{"formula": "gaseous HfCpMe2", "case": "name: (cyclopentadienyl)dimethylhafnium", "xc": "binary-encounter-Bethe (BEB) theory on Hartree-Fock orbitals with an ωB97M-V threshold", "remark": "not checked against measurements; Hartree-Fock's electronic state may differ from DFT's", "electron-impact ionization rate constant (Maxwellian EEDF, Te = 2 eV) [m³/s]": 1.6e-15, "electron-impact ionization rate constant (Maxwellian EEDF, Te = 3 eV) [m³/s]": 8.1e-15, "electron-impact ionization rate constant (Maxwellian EEDF, Te = 5 eV) [m³/s]": 3.9e-14, "electron-impact ionization rate constant (Maxwellian EEDF, Te = 10 eV) [m³/s]": 1.7e-13}
{"formula": "gaseous FeCp(NH2)", "case": "name: amido(cyclopentadienyl)iron", "xc": "binary-encounter-Bethe (BEB) theory on Hartree-Fock orbitals with an ωB97M-V threshold", "remark": "not checked against measurements; its ionization threshold is unsure; Hartree-Fock's electronic state may differ from DFT's", "electron-impact ionization rate constant (Maxwellian EEDF, Te = 2 eV) [m³/s]": 7.5e-16, "electron-impact ionization rate constant (Maxwellian EEDF, Te = 3 eV) [m³/s]": 4.7e-15, "electron-impact ionization rate constant (Maxwellian EEDF, Te = 5 eV) [m³/s]": 2.5e-14, "electron-impact ionization rate constant (Maxwellian EEDF, Te = 10 eV) [m³/s]": 1.2e-13}
{"formula": "gaseous PhNHMe", "case": "name: N-methylaniline", "xc": "binary-encounter-Bethe (BEB) theory on Hartree-Fock orbitals with an ωB97M-V threshold", "remark": "not checked against measurements", "electron-impact ionization rate constant (Maxwellian EEDF, Te = 2 eV) [m³/s]": 8.9e-16, "electron-impact ionization rate constant (Maxwellian EEDF, Te = 3 eV) [m³/s]": 5.2e-15, "electron-impact ionization rate constant (Maxwellian EEDF, Te = 5 eV) [m³/s]": 2.7e-14, "electron-impact ionization rate constant (Maxwellian EEDF, Te = 10 eV) [m³/s]": 1.3e-13}
{"formula": "gaseous Pd(CO)", "case": "name: carbonylpalladium", "xc": "binary-encounter-Bethe (BEB) theory on Hartree-Fock orbitals with an ωB97M-V threshold", "remark": "not checked against measurements; Hartree-Fock's electronic state may differ from DFT's", "electron-impact ionization rate constant (Maxwellian EEDF, Te = 2 eV) [m³/s]": 3.6e-16, "electron-impact ionization rate constant (Maxwellian EEDF, Te = 3 eV) [m³/s]": 2.4e-15, "electron-impact ionization rate constant (Maxwellian EEDF, Te = 5 eV) [m³/s]": 1.4e-14, "electron-impact ionization rate constant (Maxwellian EEDF, Te = 10 eV) [m³/s]": 6.3e-14}
{"formula": "gaseous SiCl2(C2H4)", "case": "name: dichloro(ethylene)silicon", "xc": "binary-encounter-Bethe (BEB) theory on Hartree-Fock orbitals with an ωB97M-V threshold", "remark": "not checked against measurements", "electron-impact ionization rate constant (Maxwellian EEDF, Te = 2 eV) [m³/s]": 2.9e-16, "electron-impact ionization rate constant (Maxwellian EEDF, Te = 3 eV) [m³/s]": 2.5e-15, "electron-impact ionization rate constant (Maxwellian EEDF, Te = 5 eV) [m³/s]": 1.7e-14, "electron-impact ionization rate constant (Maxwellian EEDF, Te = 10 eV) [m³/s]": 9.4e-14}
{"formula": "gaseous GaH2Me", "case": "name: dihydrido(methyl)gallium", "xc": "binary-encounter-Bethe (BEB) theory on Hartree-Fock orbitals with an ωB97M-V threshold", "remark": "not checked against measurements", "electron-impact ionization rate constant (Maxwellian EEDF, Te = 2 eV) [m³/s]": 1.7e-16, "electron-impact ionization rate constant (Maxwellian EEDF, Te = 3 eV) [m³/s]": 1.4e-15, "electron-impact ionization rate constant (Maxwellian EEDF, Te = 5 eV) [m³/s]": 9.6e-15, "electron-impact ionization rate constant (Maxwellian EEDF, Te = 10 eV) [m³/s]": 5e-14}
{"formula": "gaseous GeClI3", "case": "name: chlorotriiodogermane", "xc": "binary-encounter-Bethe (BEB) theory on Hartree-Fock orbitals with an ωB97M-V threshold", "remark": "not checked against measurements", "electron-impact ionization rate constant (Maxwellian EEDF, Te = 2 eV) [m³/s]": 7.8e-16, "electron-impact ionization rate constant (Maxwellian EEDF, Te = 3 eV) [m³/s]": 6.2e-15, "electron-impact ionization rate constant (Maxwellian EEDF, Te = 5 eV) [m³/s]": 3.8e-14, "electron-impact ionization rate constant (Maxwellian EEDF, Te = 10 eV) [m³/s]": 1.7e-13}
{"formula": "gaseous TiF4(NH3)", "case": "name: amminetetrafluorotitanium", "xc": "binary-encounter-Bethe (BEB) theory on Hartree-Fock orbitals with an ωB97M-V threshold", "remark": "not checked against measurements; Hartree-Fock's electronic state may differ from DFT's", "electron-impact ionization rate constant (Maxwellian EEDF, Te = 2 eV) [m³/s]": 2.2e-17, "electron-impact ionization rate constant (Maxwellian EEDF, Te = 3 eV) [m³/s]": 3.5e-16, "electron-impact ionization rate constant (Maxwellian EEDF, Te = 5 eV) [m³/s]": 4.1e-15, "electron-impact ionization rate constant (Maxwellian EEDF, Te = 10 eV) [m³/s]": 3.5e-14}
{"formula": "gaseous ScH2(NH2)", "case": "name: amidodihydridoscandium", "xc": "binary-encounter-Bethe (BEB) theory on Hartree-Fock orbitals with an ωB97M-V threshold", "remark": "not checked against measurements; Hartree-Fock's electronic state may differ from DFT's", "electron-impact ionization rate constant (Maxwellian EEDF, Te = 2 eV) [m³/s]": 3.4e-16, "electron-impact ionization rate constant (Maxwellian EEDF, Te = 3 eV) [m³/s]": 2.5e-15, "electron-impact ionization rate constant (Maxwellian EEDF, Te = 5 eV) [m³/s]": 1.4e-14, "electron-impact ionization rate constant (Maxwellian EEDF, Te = 10 eV) [m³/s]": 6.3e-14}
{"formula": "gaseous ZrF3", "case": "name: zirconium trifluoride", "xc": "binary-encounter-Bethe (BEB) theory on Hartree-Fock orbitals with an ωB97M-V threshold", "remark": "not checked against measurements; Hartree-Fock's electronic state may differ from DFT's", "electron-impact ionization rate constant (Maxwellian EEDF, Te = 2 eV) [m³/s]": 2.1e-16, "electron-impact ionization rate constant (Maxwellian EEDF, Te = 3 eV) [m³/s]": 1.2e-15, "electron-impact ionization rate constant (Maxwellian EEDF, Te = 5 eV) [m³/s]": 6.5e-15, "electron-impact ionization rate constant (Maxwellian EEDF, Te = 10 eV) [m³/s]": 3.4e-14}
{"formula": "gaseous Si(OMe)2", "case": "name: dimethoxosilicon", "xc": "binary-encounter-Bethe (BEB) theory on Hartree-Fock orbitals with an ωB97M-V threshold", "remark": "not checked against measurements", "electron-impact ionization rate constant (Maxwellian EEDF, Te = 2 eV) [m³/s]": 2.9e-16, "electron-impact ionization rate constant (Maxwellian EEDF, Te = 3 eV) [m³/s]": 2.2e-15, "electron-impact ionization rate constant (Maxwellian EEDF, Te = 5 eV) [m³/s]": 1.4e-14, "electron-impact ionization rate constant (Maxwellian EEDF, Te = 10 eV) [m³/s]": 7.3e-14}
{"formula": "gaseous Co(CO)2(NO)(OH2)", "case": "name: aquadicarbonyl(nitrosyl)cobalt", "xc": "binary-encounter-Bethe (BEB) theory on Hartree-Fock orbitals with an ωB97M-V threshold", "remark": "not checked against measurements; its ionization threshold is unsure; Hartree-Fock's electronic state may differ from DFT's; spin-contaminated", "electron-impact ionization rate constant (Maxwellian EEDF, Te = 2 eV) [m³/s]": 3e-16, "electron-impact ionization rate constant (Maxwellian EEDF, Te = 3 eV) [m³/s]": 1.9e-15, "electron-impact ionization rate constant (Maxwellian EEDF, Te = 5 eV) [m³/s]": 1.1e-14, "electron-impact ionization rate constant (Maxwellian EEDF, Te = 10 eV) [m³/s]": 6.4e-14}
{"formula": "gaseous Al(vinyl)", "case": "name: vinylaluminium", "xc": "binary-encounter-Bethe (BEB) theory on Hartree-Fock orbitals with an ωB97M-V threshold", "remark": "not checked against measurements", "electron-impact ionization rate constant (Maxwellian EEDF, Te = 2 eV) [m³/s]": 8.8e-16, "electron-impact ionization rate constant (Maxwellian EEDF, Te = 3 eV) [m³/s]": 4.8e-15, "electron-impact ionization rate constant (Maxwellian EEDF, Te = 5 eV) [m³/s]": 2.2e-14, "electron-impact ionization rate constant (Maxwellian EEDF, Te = 10 eV) [m³/s]": 8.4e-14}
{"formula": "gaseous ZnHPh", "case": "name: hydrido(phenyl)zinc", "xc": "binary-encounter-Bethe (BEB) theory on Hartree-Fock orbitals with an ωB97M-V threshold", "remark": "not checked against measurements", "electron-impact ionization rate constant (Maxwellian EEDF, Te = 2 eV) [m³/s]": 6.3e-16, "electron-impact ionization rate constant (Maxwellian EEDF, Te = 3 eV) [m³/s]": 4.3e-15, "electron-impact ionization rate constant (Maxwellian EEDF, Te = 5 eV) [m³/s]": 2.4e-14, "electron-impact ionization rate constant (Maxwellian EEDF, Te = 10 eV) [m³/s]": 1.1e-13}
{"formula": "gaseous CHF2CHF", "case": "name: 1,2,2-trifluoroethyl radical", "xc": "binary-encounter-Bethe (BEB) theory on Hartree-Fock orbitals with an ωB97M-V threshold", "remark": "not checked against measurements", "electron-impact ionization rate constant (Maxwellian EEDF, Te = 2 eV) [m³/s]": 5.4e-17, "electron-impact ionization rate constant (Maxwellian EEDF, Te = 3 eV) [m³/s]": 4.7e-16, "electron-impact ionization rate constant (Maxwellian EEDF, Te = 5 eV) [m³/s]": 3.7e-15, "electron-impact ionization rate constant (Maxwellian EEDF, Te = 10 eV) [m³/s]": 2.7e-14}
{"formula": "gaseous Zn(NHMe)2", "case": "name: bis(methylamido)zinc", "xc": "binary-encounter-Bethe (BEB) theory on Hartree-Fock orbitals with an ωB97M-V threshold", "remark": "not checked against measurements", "electron-impact ionization rate constant (Maxwellian EEDF, Te = 2 eV) [m³/s]": 6.9e-16, "electron-impact ionization rate constant (Maxwellian EEDF, Te = 3 eV) [m³/s]": 4.1e-15, "electron-impact ionization rate constant (Maxwellian EEDF, Te = 5 eV) [m³/s]": 2.1e-14, "electron-impact ionization rate constant (Maxwellian EEDF, Te = 10 eV) [m³/s]": 9.8e-14}